TlMgGaCl$_{6}$ (P312, No. 149) was studied in PET-OMat-S (machine-learned potential), where its B$_{0}$ equals 20 GPa.
CaSn2As (P4/mmm) was studied in DFT-HSE06, where its B$_{0}$ equals 51 GPa.
Within DFT-PBEsol, HfCo$_{3}$ (Pm$\bar{3}$m, No. 221) is found to have a B$_{0}$ of 200 GPa.
Within MACE-MPA-0 (machine-learned potential), SrAgZnGa (R3m, No. 160) is found to have a B$_{0}$ of 39 GPa.
W$_{3}$Mo (Pm$\bar{3}$n, No. 223) was studied in DFT-r2SCAN, where its B$_{0}$ equals 306 GPa.
Within DFT-HSE06, BaSrMg$_{4}$Cu$_{4}$ (Cmmm, No. 65) is found to have a B$_{0}$ of 37 GPa.
RbCdYBr$_{6}$ (P312, No. 149) was studied in PET-OMAD-S (machine-learned potential), where its B$_{0}$ equals 11 GPa.
Gd2Co2SiGe5 (Amm2) was studied in MACE-MPA-0 (machine-learned potential), where its B$_{0}$ equals 117 GPa.
Within PET-MAD-S 1.6 (machine-learned potential), Cu$_{2}$CdPbS$_{2}$Se$_{2}$ (Fmm2, No. 42) is found to have a B$_{0}$ of 60 GPa.
Within PET-MAD-S 1.6 (machine-learned potential), ZnHg$_{4}$Se$_{2}$Te$_{3}$ (I$\bar{4}$m2, No. 119) is found to have a B$_{0}$ of 43 GPa.
MgCdZn (Imma, No. 74) was studied in MACE-MPA-0 (machine-learned potential), where its B$_{0}$ equals 49 GPa.
TaNbAu (P4/nmm, No. 129) was studied in DFT-PBEsol, where its B$_{0}$ equals 206 GPa.
Within DFT-r2SCAN, Zr$_{3}$CuZn$_{2}$ (P4/mmm, No. 123) is found to have a B$_{0}$ of 116 GPa.
Ti2TaW2N5 (P3m1) was studied in MACE-MPA-0 (machine-learned potential), where its B$_{0}$ equals 358 GPa.
Ti2Ni2Pd (C2/m) was studied in PET-OMat-S (machine-learned potential), where its B$_{0}$ equals 157 GPa.
Within PET-OMat-S (machine-learned potential), TaRh$_{2}$Cu (P4/mmm, No. 123) is found to have a B$_{0}$ of 226 GPa.